Simulation summary

formula, case, method, remark, result
"H-covered ZrN(100) at a coverage of 4.8 H atoms/nm², starting from the clean surface", "reaction 1/2 H2(g) → H(surface), simulation cell with a 0.84 nm² cross-section parallel to the surface", rev-vdW-DF2//r2SCAN+rVV10, "not checked against measurements; a rebuilt layer, which a real surface needn't reach", mean ΔE_rxn from zero up to this coverage 0.01 eV; mean ΔE_rxn from 2.4 nm⁻² up to this coverage 0.05 eV
"initially bare Ir(100), after adsorbing 3.4 Cl per nm²", "reaction HCl(g) → Cl(surface) + 1/2 H2(g), 1.18 nm² cell", RPBE//r2SCAN+rVV10, r2SCAN+rVV10 missed its lab check, mean ΔE_rxn from zero up to this coverage -0.69 eV
"O-covered 4H-SiC(11-20) (bare starting surface, 0.9 O nm⁻²)", "reaction O(g) → O(surface), simulation cell with a 1.07 nm² cross-section parallel to the surface", r2SCAN+rVV10, "this method missed its lab check on metals; a rebuilt layer, which a real surface needn't reach; this coverage is unstable against its neighbours, or a lower structure was missed", mean ΔE_rxn from zero up to this coverage -5.70 eV
bare SrO-terminated tetragonal SrTiO3(001) after adsorption of 2.5 HCl per nm², "reaction HCl(g) → HCl(surface, split or whole), simulation cell with a 1.21 nm² cross-section parallel to the surface", r2SCAN+rVV10, not checked against measurements, mean ΔE_rxn from zero up to this coverage -2.46 eV; mean ΔE_rxn from 0.8 nm⁻² up to this coverage -2.34 eV
"OH-terminated amorphous SiO2 (restructured, HCl uptake of 1.4 molecules nm⁻²)", "reaction HCl(g) → HCl(surface, split or whole), simulation cell with a 1.45 nm² cross-section parallel to the surface", r2SCAN+rVV10, "not checked against measurements; a rebuilt layer, which a real surface needn't reach; one patch of a glass that a learned potential made", mean ΔE_rxn from 0.7 nm⁻² up to this coverage -0.70 eV
"GaN(10-10):OH,H (one OH per top Ga, one H per top N) with 6.1 OH nm⁻² → Cl", "reaction OH(surface) + 1/2 Cl2(g) → Cl(surface) + 1/2 O2(g) + 1/2 H2(g), simulation cell with a 0.99 nm² cross-section parallel to the surface", r2SCAN+rVV10, not checked against measurements, mean ΔE_rxn from zero up to this coverage 1.09 eV
"initially bare InP(110), after adsorbing 5.4 Br per nm²", "reaction Br(g) → Br(surface), 1.47 nm² cell", rev-vdW-DF2//r2SCAN+rVV10, "r2SCAN+rVV10 missed its lab check on metals; a rebuilt layer, which a real surface needn't reach", mean ΔE_rxn from zero up to this coverage -2.82 eV
"diamond(111), with one H on each top C atom, after adsorbing 2.3 H per nm²", "reaction H(g) → H(surface), simulation cell with a 0.88 nm² cross-section parallel to the surface", r2SCAN+rVV10, "this method missed its lab check on metals; a rebuilt layer, which a real surface needn't reach", mean ΔE_rxn from zero up to this coverage -1.24 eV
rearranged bare-surface C54-TiSi2(001) with 30.6 F atoms per nm² adsorbed, "reaction F(g) → F(surface), simulation cell with a 1.57 nm² cross-section parallel to the surface", RPBE//r2SCAN+rVV10, "not checked against measurements; a rebuilt layer, which a real surface needn't reach", mean ΔE_rxn from zero up to this coverage -4.65 eV
"Br-adsorbed Si(111) (θ = 5.2 Br/nm², clean starting surface: 2×2 with adatoms and rest atoms)", "reaction HBr(g) → Br(surface) + 1/2 H2(g), simulation cell with a 1.53 nm² cross-section parallel to the surface", r2SCAN+rVV10, "this method missed its lab check on metals; a rebuilt layer, which a real surface needn't reach", mean ΔE_rxn from zero up to this coverage -1.85 eV
"initially bare cubic TaN(100), after adsorbing 5.2 O per nm²", "reaction H2O(g) → O(surface) + H2(g), 0.77 nm² cell", r2SCAN+rVV10, "not checked against measurements; a rebuilt layer, which a real surface needn't reach; the starting surface has a lower form", mean ΔE_rxn from zero up to this coverage -1.89 eV
"H-covered Rh(100) at a coverage of 7.0 H atoms/nm², starting from the clean surface", "reaction 1/2 H2(g) → H(surface), simulation cell with a 1.15 nm² cross-section parallel to the surface", r2SCAN+rVV10, this method missed its lab check; its electronic state is in doubt, mean ΔE_rxn from zero up to this coverage -0.64 eV; mean ΔE_rxn from 3.5 nm⁻² up to this coverage -0.64 eV
rearranged NH2/NH-terminated amorphous Si3N4 after adsorption of 5.2 HF/nm², "reaction HF(g) → HF(surface, split or whole), simulation cell with a 1.16 nm² cross-section parallel to the surface", RPBE//r2SCAN+rVV10, "not checked against measurements; a rebuilt layer, which a real surface needn't reach; its edge-sharing tetrahedra may be unusually reactive; one patch of a glass that a learned potential made; the starting surface has a lower form", mean ΔE_rxn from 3.4 nm⁻² up to this coverage -1.26 eV
"Ge(100)-(2×1) with one OH and one H on each dimer, all OH on the same side of the dimer row, after replacing 1.6 OH per nm² by F", "reaction OH(surface) + HF(g) → F(surface) + H2O(g), simulation cell with a 1.28 nm² cross-section parallel to the surface", r2SCAN+rVV10, this method missed its lab check on metals, mean ΔE_rxn from zero up to this coverage -0.29 eV; mean ΔE_rxn from 0.8 nm⁻² up to this coverage -0.28 eV
"S-covered TiN(100) at a coverage of 2.8 S atoms/nm², starting from the clean surface", "reaction S(g) → S(surface), simulation cell with a 0.71 nm² cross-section parallel to the surface", RPBE//r2SCAN+rVV10, "not checked against measurements; a rebuilt layer, which a real surface needn't reach", mean ΔE_rxn from zero up to this coverage -3.45 eV
"initially clean monoclinic ZrO2(-111) with 6.8 × 10¹⁴ O atoms per cm² replaced, each by 2 Br atoms", "reaction O(surface) + 2 HBr(g) → 2 Br(surface) + H2O(g), simulation cell with a 1.33 nm² cross-section parallel to the surface", HSE06//r2SCAN+rVV10, "not checked against measurements; a rebuilt layer, which a real surface needn't reach", mean ΔE_rxn from 5.3 nm⁻² up to this coverage 0.14 eV
"S-covered Nb(110) at a coverage of 6.5 S atoms/nm², starting from the clean surface", "reaction H2S(g) → S(surface) + H2(g), simulation cell with a 0.92 nm² cross-section parallel to the surface", r2SCAN+rVV10, this method missed its lab check, mean ΔE_rxn from zero up to this coverage -3.30 eV
"initially bare Au(100), after adsorbing 0.7 H per nm²", "reaction H(g) → H(surface), 1.34 nm² cell", r2SCAN+rVV10, this method missed its lab check, mean ΔE_rxn from zero up to this coverage -2.32 eV
"initially bare Mo(211), after adsorbing 2.1 S per nm²", "reaction 1/2 S2(g) → S(surface), 0.97 nm² cell", rev-vdW-DF2//r2SCAN+rVV10, r2SCAN+rVV10 missed its lab check; r2SCAN+rVV10's magnetism here may be an artefact, mean ΔE_rxn from zero up to this coverage -3.59 eV; mean ΔE_rxn from 1.0 nm⁻² up to this coverage -3.64 eV
"O-covered Ag(100) at a coverage of 18.1 O atoms/nm², starting from the clean surface", "reaction O(g) → O(surface), simulation cell with a 1.33 nm² cross-section parallel to the surface", RPBE//r2SCAN+rVV10, "r2SCAN+rVV10 missed its lab check; a rebuilt layer, which a real surface needn't reach; the slab may be too thin", mean ΔE_rxn from zero up to this coverage -2.92 eV
"initially bare α-MoO3(010), after adsorbing 7.0 HCl per nm²", "reaction HCl(g) → HCl(surface, split or whole), 1.29 nm² cell", rev-vdW-DF2//r2SCAN+rVV10, "not checked against measurements; a rebuilt layer, which a real surface needn't reach; the slab may be too thin", mean ΔE_rxn from zero up to this coverage -0.38 eV; mean ΔE_rxn from 5.4 nm⁻² up to this coverage -0.58 eV
"fluorinated (110) surface of rutile GeO2 bearing 5.6 terminal and 5.6 bridging F atoms per nm², following uptake of 0.9 HF molecules per nm²", "reaction HF(g) → HF(surface, split or whole), simulation cell with a 1.07 nm² cross-section parallel to the surface", RPBE//r2SCAN+rVV10, not checked against measurements; sensitive to the slab's thickness, mean ΔE_rxn from zero up to this coverage -0.02 eV
"initially bare Co(0001), after adsorbing 9.5 Cl per nm²", "reaction Cl(g) → Cl(surface), 0.63 nm² cell", r2SCAN+rVV10, this method missed its lab check, mean ΔE_rxn from zero up to this coverage -3.60 eV
"I-covered W(110) at a coverage of 7.1 I atoms/nm², starting from the clean surface", "reaction I(g) → I(surface), simulation cell with a 0.85 nm² cross-section parallel to the surface", rev-vdW-DF2//r2SCAN+rVV10, r2SCAN+rVV10 missed its lab check, mean ΔE_rxn from zero up to this coverage -3.22 eV
"rearranged form of hydroxylated hexagonal La2O3(0001), with OH, after replacing 2.5 OH per nm² by Cl", "reaction OH(surface) + 1/2 Cl2(g) → Cl(surface) + 1/2 O2(g) + 1/2 H2(g), 1.20 nm² cell", RPBE//r2SCAN+rVV10, "not checked against measurements; a rebuilt layer, which a real surface needn't reach", mean ΔE_rxn from zero up to this coverage 0.41 eV
"initially clean monoclinic WO3(001) with 1.8 × 10¹⁴ O atoms per cm² replaced, each by 2 Cl atoms", "reaction O(surface) + 2 HCl(g) → 2 Cl(surface) + H2O(g), simulation cell with a 1.08 nm² cross-section parallel to the surface", rev-vdW-DF2//r2SCAN+rVV10, not checked against measurements, mean ΔE_rxn from zero up to this coverage -0.49 eV; mean ΔE_rxn from 0.9 nm⁻² up to this coverage -0.70 eV
"TiO2(001) (anatase, initially bare) after HF adsorption to a surface coverage of 3.1 per square nanometer", "reaction HF(g) → HF(surface, split or whole), simulation cell with a 1.28 nm² cross-section parallel to the surface", RPBE//r2SCAN+rVV10, "not checked against measurements; a rebuilt layer, which a real surface needn't reach; the starting surface has a lower form", mean ΔE_rxn from zero up to this coverage -1.69 eV; mean ΔE_rxn from 1.6 nm⁻² up to this coverage -1.25 eV
initially bare Si0.5Ge0.5(100)-p(2×2) with buckled dimers after adsorption of 1.6 Cl per nm², "reaction HCl(g) → Cl(surface) + 1/2 H2(g), simulation cell with a 1.23 nm² cross-section parallel to the surface", r2SCAN+rVV10, this method missed its lab check on metals; one random arrangement of the alloy, mean ΔE_rxn from zero up to this coverage -1.61 eV
"Cl-covered In0.5Ga0.5As(110) at a coverage of 12.3 Cl atoms/nm², starting from the clean surface", "reaction HCl(g) → Cl(surface) + 1/2 H2(g), simulation cell with a 1.46 nm² cross-section parallel to the surface", r2SCAN+rVV10, "this method missed its lab check on metals; a rebuilt layer, which a real surface needn't reach; the alloy is an ordered stand-in", mean ΔE_rxn from zero up to this coverage -0.71 eV
"initially bare Ru(10-10), after adsorbing 6.5 I per nm²", "reaction 1/2 I2(g) → I(surface), 0.92 nm² cell", RPBE//r2SCAN+rVV10, r2SCAN+rVV10 missed its lab check; its electronic state is in doubt; r2SCAN+rVV10's magnetism here may be an artefact, mean ΔE_rxn from zero up to this coverage -1.60 eV; mean ΔE_rxn from 4.4 nm⁻² up to this coverage -1.00 eV
originally adsorbate-free amorphous HfO2 following an uptake of 5.0 HBr per nm², "reaction HBr(g) → HBr(surface, split or whole), simulation cell with a 1.20 nm² cross-section parallel to the surface", RPBE//r2SCAN+rVV10, "not checked against measurements; a rebuilt layer, which a real surface needn't reach; one patch of a glass that a learned potential made", mean ΔE_rxn from zero up to this coverage -0.90 eV; mean ΔE_rxn from 2.5 nm⁻² up to this coverage -0.62 eV
"F-covered Pd(111) at a coverage of 3.8 F atoms/nm², starting from the clean surface", "reaction F(g) → F(surface), simulation cell with a 0.79 nm² cross-section parallel to the surface", RPBE//r2SCAN+rVV10, r2SCAN+rVV10 missed its lab check; its electronic state is in doubt; r2SCAN+rVV10's magnetism here may be an artefact, mean ΔE_rxn from zero up to this coverage -2.76 eV